Computed values

Cu₆GaPb (space group Pmm2); DFT-PBE; cell volume per atom 14.6 Å³ per atom
CaMn₂P₂ (space group P3̄m1), nonmagnetic calculation; AM05 (remark: doubtful: it includes the strain energy of another functional's geometry); total energy relative to the ferromagnetically initialized calculation 77.54 meV per Mn atom
LaAl2BO6 (space group R32); DFT-r2SCAN; computed band-gap energy 3.71 eV
AlLaO₆Sc₂ (space group Pmn2₁); DFT-HSE06; computed smallest valence-to-conduction band gap at the same k-point 5.357 eV
Cu3Au-type Pt₃Ti, in the VPt₃ lattice; DFT (LDA); incompressibility 319 GPa
Ag₂Cu₂OS (space group Cmm2), uniaxial strain ε = -3% along [100]; B3LYP; computed band-gap energy 2.15 eV
Ba₂F₃Ir₂N₃ (space group Fmm2); DFT-PBE; computed band-gap energy 0.00 eV
Ta3NbO10 (space group Pm), +4.5% biaxial strain in the (100) plane; PET-OMAD-S (machine-learned potential); cell volume per atom 14.6 Å³ per atom
B2 LiMg (space group Pm3̄m); PET-OMAD-S (machine-learned potential); cell volume per atom 19.8 Å³ per atom
CuAu-ordered Ga2SbAs (space group P-4m2); DFT-PBEsol; minimum optical phonon frequency ω_min at the Γ point (imaginary modes negative) 58.68 cm-1
Mn2CoNi (space group Pmmm), -1% biaxial strain in the (001) plane; DFT-PBEsol; distance from nickel to the furthest atom in its first coordination sphere 2.469 angstrom; ε_zz (z normal to the (001) plane) 0.587 %
spinel cadmium chromium sulfide, ε_biax = +0.5% in the (001) plane; DFT-r2SCAN; minimum optical phonon frequency ω_min at the Γ point (imaginary modes negative) 94.68 cm-1